Calculated properties

tetragonal CrPt8 (I4/mmm, No. 139)
functional: r2SCAN + spin-orbit coupling
Cr orbital moment for magnetization along [110]: 0.148 μB

tetragonal AgAsGa2Se2 (I-4m2, No. 119)
functional: GW (G₀W₀@r2SCAN)
calculated energy gap: 0.99 eV

LiBa2ReN4 (P21/m), Ba on Li's site
functional: r2SCAN with HSE06 band edges
remark: further charges may be stable
(+1/0) donor level above the valence band: 2.77 eV
(+1/0) donor level below the conduction band: 0.05 eV

V2CoIr2CuAl2 (P-4m2)
functional: r2SCAN + spin-orbit coupling
cobalt orbital moment m_orb for S ∥ c: 0.027 μB
μ_orb of Co (spins ∥ a): 0.026 μB

orthorhombic Ba5PSb2 (Pnma, No. 62)
functional: r2SCAN+rVV10
P 3p electron count per atom (filled states): 4.9
occupied P 3p band center relative to the valence band maximum: -2.08 eV

tetragonal Fe2GaSi (P4/mmm, No. 123)
functional: DFT (r2SCAN)
Curie–Weiss θ: 6.5 K

Hg2TcF5 (C2/m)
functional: DFT (r2SCAN)
mean-field critical temperature: 147 K
Curie–Weiss θ: 146 K

hexagonal CaFe3Ge2 (P63/mmc, No. 194)
functional: r2SCAN + spin-orbit coupling
E_MCA: 0.17 meV per magnetic atom

trigonal BaBi2O6 (P-31m, No. 162), La incorporated on the Ba sublattice (La_Ba), host decomposition products as atomic reservoirs
functional: r2SCAN with HSE06 band edges
remark: further charges may be stable
formation energy for EF in the middle of the band gap: -0.06 eV

orthorhombic GeO4Ti (Cmmm, No. 65), Al incorporated on the Ti sublattice (Al_Ti), at the allowed chemical potentials that minimize its formation energy
functional: r2SCAN with HSE06 band edges
energy of formation for net charge 0 with the electron chemical potential at the VBM: 1.67 eV

trigonal AgO6SbTe (P-31c, No. 163), p-type conduction
functional: r2SCAN + spin-orbit coupling
remark: The undoped crystal's own electrons and holes change the coefficient by 10 μV/K or more up to 10¹⁸ per cm³ at 600 K and up to 10²⁰ at 900 K, and the second set's often at heavier doping and lower temperature too. Those values, of which some even have their sign reversed, hang on the gap, and on giving electrons and holes the same relaxation time. r2SCAN usually makes a gap too narrow. HSE06 gives these bands a gap of 1.85 eV
max. power factor/τ (T = 600 K): 56 ×10¹⁰ W/(m K² s)

MnMoTeO6 (P21212), at 300 K
functional: r2SCAN+U+rVV10
frequency at 50% cumulative lattice thermal conductivity for 100 nm grains: 59 cm^-1
frequency at 90% cumulative lattice thermal conductivity for 100 nm grains: 257 cm^-1

cubic AlF6Fr2 (Fm-3m, No. 225)
functional: DFT (r2SCAN)
mean atoms-in-molecules (AIM) basin volume for Fr: 39.7 Å^3
mean atoms-in-molecules (AIM) basin volume for Al: 3.0 Å^3
mean atoms-in-molecules (AIM) basin volume for F: 16.1 Å^3

hexagonal GeMnZr (P-62m, No. 189)
functional: r2SCAN + spin-orbit coupling
zirconium orbital moment m_orb for S ∥ c: -0.017 μB
manganese orbital moment m_orb for S ∥ c: 0.013 μB
μ_orb of Zr (spins ∥ a): -0.018 μB
μ_orb of Mn (spins ∥ a): 0.012 μB

orthorhombic Ba2H6Pt (Cmce, No. 64), 300 K
functional: DFT (r2SCAN)
a-axis lattice thermal conductivity of a single 100 nm grain: 1.7 W/(m·K)

trigonal ordered MoSe0.5S1.5 (P3m1, No. 156)
functional: r2SCAN + spin-orbit coupling
remark: The undoped crystal's own electrons and holes change the coefficient by 10 μV/K or more up to 10¹⁹ per cm³ at 900 K, and the second set's often at heavier doping and lower temperature too. Those values hang on the gap, and on giving electrons and holes the same relaxation time. r2SCAN usually makes a gap too narrow. HSE06 gives these bands a gap of 1.16 eV
undoped c-axis Seebeck coefficient at 900 K: -2 uV/K

In0.3125Al0.5Ga0.1875As0.0625P0.9375–GaAs heterointerface on a (001) GaAs substrate
functional: HSE06 + spin-orbit coupling
ΔEc (GaAs relative to In0.3125Al0.5Ga0.1875As0.0625P0.9375): -0.141 eV

tetragonal In2TaTi5 (I4/mmm, No. 139)
functional: r2SCAN + spin-orbit coupling
magnetocrystalline anisotropy energy per unit volume: 0.58 MJ/m³
E_MCA: 0.53 meV per magnetic atom

tetragonal La7Pd2Zn (P4/mbm, No. 127)
functional: DFT (r2SCAN)
ħω_p: 1.94 eV
square root of the mean-square Fermi velocity: 2.22 ×10⁵ m/s
resistivity–mean free path product (ρλ): 31.0 ×10⁻¹⁶ Ω m²
lowest plasma frequency ωp: 1.72 eV
ħω_p (max): 2.32 eV
ρ × λ (best axis): 23.1 ×10⁻¹⁶ Ω m²

cubic Ba12Pd6Sb (Im-3, No. 204)
functional: DFT (r2SCAN)
magnitude of CQ(Pd): 122 MHz
highest zero-field quadrupole resonance frequency of the Pd nuclei: 35.1 MHz
Sb-site Vzz: 0.48 ×10²¹ V/m²
EFG asymmetry parameter η at the Sb site: 0.00
magnitude of CQ(Sb): 6.28 MHz
highest zero-field quadrupole resonance frequency of the Sb nuclei: 1.88 MHz

trigonal As2CrLaO8 (P-3m1, No. 164)
functional: r2SCAN + spin-orbit coupling
magnetocrystalline anisotropy energy per unit volume: 0.0078 MJ/m³
E_MCA: 0.0082 meV per magnetic atom

monoclinic AuO4Te (P21/c, No. 14)
functional: DFT (r2SCAN)
Au-site Vzz: -10.2 ×10²¹ V/m²
EFG asymmetry parameter η at the Au site: 0.55
magnitude of CQ(Au): 134 MHz
highest zero-field quadrupole resonance frequency of the Au nuclei: 70.4 MHz

tetragonal AlAu2Mn (P4/mmm, No. 123), Au-197 Moessbauer spectrometry
functional: DFT (r2SCAN)
nuclear quadrupole splitting of Au: -1.09 mm/s
Au-site Vzz: -9.44 ×10²¹ V/m²
EFG asymmetry parameter η at the Au site: 0.74

SrHfO3 (Pnma), N on O's site, site 8d at 0.22 0.54 0.72, in the growth that favours it most
functional: r2SCAN with HSE06 band edges
remark: further charges may be stable
energy of formation for net charge +1 with the electron chemical potential at the VBM: 0.40 eV
energy of formation for net charge 0 with the electron chemical potential at the VBM: 2.04 eV

ZnTaNbO6 (P21212)
functional: DFT (r2SCAN)
root-mean-square displacement of Zn along one axis at 0 K: 0.042 Å
root-mean-square displacement of Ta along one axis at 0 K: 0.027 Å
root-mean-square displacement of Nb along one axis at 0 K: 0.032 Å
root-mean-square displacement of O along one axis at 0 K: 0.054 Å

orthorhombic Nb3V (Cmcm, No. 63)
functional: DFT (r2SCAN)
Curie–Weiss θ: -189 K

Sc4IrPd2Sn (R-3m), 193Ir Mössbauer spectrum
functional: DFT (r2SCAN)
nuclear quadrupole splitting of Ir: 1.19 mm/s
Ir-site Vzz: 7.73 ×10²¹ V/m²
EFG asymmetry parameter η at the Ir site: 0.00

orthorhombic AgIr2Zn3 (Cmmm, No. 65), Ir-193 Moessbauer spectrometry
functional: DFT (r2SCAN)
nuclear quadrupole splitting of Ir: -0.87 mm/s
Ir-site Vzz: -5.62 ×10²¹ V/m²
EFG asymmetry parameter η at the Ir site: 0.12

tetragonal Ba2Ga4Ge3In (P-4m2, No. 115)
functional: DFT (r2SCAN)
universal elastic anisotropy (AU): 2.3

YMg(100) on top of NbAs(001)
functional: r2SCAN+rVV10
remark: the work of separation and contact potential missed their lab checks
work of separation: 2.44 J/m^2
shortest interfacial contact distance: 2.74 Å
ΔΦ (YMg relative to NbAs): -1.41 eV

tetragonal Ga4Pt4Rh5 (I4/m, No. 87)
functional: DFT (r2SCAN)
Pt-site Vzz: -4.73 ×10²¹ V/m²
EFG asymmetry parameter η at the Pt site: 0.60

Pb2ZrTiO6(110) [perovskite (100)] on top of ZnSe(100)
functional: r2SCAN+rVV10
interfacial dipole energy: -0.70 eV